Computed values

[r2SCAN+rVV10] tetragonal P42/nmc phase of ZrO2 with Y (3.12% of cation sites) and Ga (3.12% of cation sites), charge-balanced by vacancies on 1.56% of the O sublattice, cell and ions relaxed to zero stress, single Zr30YGaO63 SQS cell (remark: not checked against measurements): pseudocubic short-axis length = 5.085 angstrom, middle pseudocubic lattice parameter = 5.089 angstrom, largest pseudocubic lattice parameter = 5.186 angstrom
[r2SCAN meta-GGA] tetragonal P42/nmc HfO2 with Er substituting 18.8% of the cation sites and charge-compensating vacancies on 4.69% of the O sites, cell and ions relaxed to zero stress, single Hf26Er6O61 SQS cell (remark: not checked against measurements; the tetragonal cell is distorted, and is tetragonal only on average; nearer to cubic than to tetragonal): pseudocubic short-axis length = 5.116 angstrom, middle pseudocubic lattice parameter = 5.123 angstrom, largest pseudocubic lattice parameter = 5.151 angstrom